{"compound": "Bi2Sb2S3Te2Se", "system": "two-dimensional (2D) nanosheet", "method": "AM05", "remark": "doubtful", "E_vac − E_CBM [eV]": 4.18}
{"compound": "TiSSe", "system": "two-dimensional (2D) nanosheet, on the lattice of SnSSe", "method": "HSE06 hybrid DFT", "E_vac − E_CBM [eV]": 5.30}
{"compound": "Sn2SiGeSe8", "system": "sheet, +4.8% biaxial strain in its plane", "method": "PW91", "E_vac − E_CBM [eV]": 5.95}
{"compound": "In2SbI", "system": "sheet", "method": "HSE06 hybrid DFT", "remark": "doubtful", "E_vac − E_CBM [eV]": 2.43}